Simulation summary

Task: estimate the r2SCAN result for the 11 non-hydroxyl O atoms (those within 4 Å of the defect) at interstitial H (charge -1; as a hydroxyl; nearest metals Ga at 2.3 Å, In at 2.5 Å, In at 2.7 Å, In at 2.9 Å and Zn at 3.2 Å) in amorphous In-Ga-Zn oxide (In:Ga:Zn = 2:2:1) (remark: not checked against measurements; a learned potential made the glass; metals trap two of the electrons, and in HSE06 such forms are almost never as stable as charge +1; without the cell's charged background, about 0.2 eV higher per unit of positive charge).
Answer: mean initial-state O 1s core-level shift (CLS) in binding energy vs. the same atoms without the defect -0.06 eV

Task: estimate the r2SCAN result for the 12 O atoms (those within 4 Å of the defect) at an O vacancy holding one H (charge -1; as H on metal; the missing O was bonded to 1 In and 2 Ga; nearest metals Ga at 1.6 Å, Ga at 1.8 Å, In at 2.3 Å, Zn at 3.2 Å and Zn at 3.2 Å) in amorphous InGaZnO4 of low density (4.75 g/cm³) (remark: not checked against measurements; a learned potential made the glass; metals trap two of the electrons, and in HSE06 such forms are almost never as stable as charge +1; without the cell's charged background, about 0.2 eV higher per unit of positive charge).
Answer: mean initial-state O 1s core-level shift (CLS) in binding energy vs. the same atoms without the defect -0.18 eV